DFT results

compound  functional  distance to the nearest Ir atom (at the step's foot) [Å]  Bader charge (at the step's foot) [e]  magnitude of its Hirshfeld spin moment (at the step's foot) [μB]
a single W adatom at an A step (with a square microfacet) of Ir(111)  r2SCAN+rVV10  2.44  1.03  0.00